DFT results

formula; method; remark; result
amorphous silicon aluminum lithium oxide (Al/(Si+Al+Li) = 0.24, Li/(Si+Al+Li) = 0.15); r2SCAN+rVV10; a learned potential made the glass; "density 2.394 g/cm³; Young's modulus 72.8 GPa; mean coordination of the cations 4.00; mean bond length 1.722 Å; formation energy -2.96 eV/atom"
amorphous Si0.63C0.192N0.178:H (27 at.% H, 2.032 g/cm3); r2SCAN+rVV10; a learned potential made the glass; "Young's modulus 87.8 GPa; mean bond length 1.999 Å; formation energy -0.134 eV/atom; pressure -1.3 GPa"
amorphous ZTO (Zn:Sn = 55:45); r2SCAN+rVV10; a learned potential made the glass; "density 6.230 g/cm³; Young's modulus 110 GPa; mean coordination of the cations 5.08; mean bond length 2.041 Å; formation energy -1.68 eV/atom"
amorphous Ge–As–Te–Se (25 at.% Ge, 27 at.% As, 18 at.% Te and 30 at.% Se); r2SCAN; a learned potential made the glass; static dielectric constant 14.5
amorphous As–S (27 at.% As and 73 at.% S); r2SCAN+rVV10; a learned potential made the glass; "density 2.746 g/cm³; Young's modulus 13.6 GPa; mean coordination 2.26; mean bond length 2.219 Å; formation energy -0.00673 eV/atom"
amorphous Si75Ta25 oxide; r2SCAN; a learned potential made the glass; computed gap with tail states 4.20 eV
amorphous Si–Te–Se (16 at.% Si, 52 at.% Te and 32 at.% Se); r2SCAN+rVV10; a learned potential made the glass; "density 4.640 g/cm³; Young's modulus 15.0 GPa; mean coordination 2.38; mean bond length 2.527 Å; formation energy -0.101 eV/atom"
amorphous Hf52Si32La16 oxide; r2SCAN; a learned potential made the glass; static dielectric constant 13.8
amorphous Hf50Lu50 oxide; r2SCAN with HSE06's shift; a learned potential made the glass; "computed Tauc gap 5.40 eV; refractive index at 633 nm 2.012"
amorphous HfZrON (24 at.% Hf, 11.8 at.% Zr, 49.4 at.% O and 14.8 at.% N); r2SCAN; a learned potential made the glass; static dielectric constant 23.8
amorphous aluminum strontium zirconium oxide (Sr/(Al+Sr+Zr) = 0.15, Zr/(Al+Sr+Zr) = 0.11); r2SCAN with HSE06's shift; a learned potential made the glass; "computed Tauc gap 5.75 eV; refractive index at 633 nm 1.735"
amorphous Ge–As–Se (16 at.% Ge, 8 at.% As and 76 at.% Se); r2SCAN with HSE06's shift; "a learned potential made the glass; this method failed a lab check: Tauc gap, between like materials"; computed Tauc gap 1.69 eV
amorphous Si45H33C22 at 2.307 g/cm³; r2SCAN with HSE06's shift; "a learned potential made the glass; this method failed a lab check: refractive index"; refractive index at 633 nm 3.168
amorphous Ge–Te (17 at.% Ge and 83 at.% Te); r2SCAN+rVV10; a learned potential made the glass; "density 5.494 g/cm³; Young's modulus 19.0 GPa; mean coordination 2.50; mean bond length 2.744 Å; formation energy 0.0920 eV/atom"
amorphous aluminum barium titanium oxide (Ba/(Al+Ba+Ti) = 0.22, Ti/(Al+Ba+Ti) = 0.21); r2SCAN with HSE06's shift; a learned potential made the glass; "computed Tauc gap 4.90 eV; refractive index at 633 nm 1.801"
amorphous Ge–Si–Te–Se (21 at.% Ge, 6 at.% Si, 21 at.% Te and 52 at.% Se); r2SCAN; a learned potential made the glass; static dielectric constant 9.23